{"formula": "In2Sb2B3N3Te6", "sg": "P3", "xc": "rev-vdW-DF2", "heat of formation [eV atom⁻¹]": -0.6}